Computed values

When CaBeI4 (P21/c) is calculated with HSE, the calculated minimum vertical gap between the valence and conduction bands is 4.62 eV and the calculated band gap with SOC is 4.31 eV. When orthorhombic PbPt35S36 (Pmm2) is calculated with r²SCANh, the calculated E_gap is 1.01 eV.